Simulation summary

With r2SCAN+rVV10, we obtain for one Al atom on free-standing monolayer 1T-HfS2 with two S vacancies, one in each face and as close as they can be (at the transition state for passing through) a r_min(Al–S) of 2.60 Å.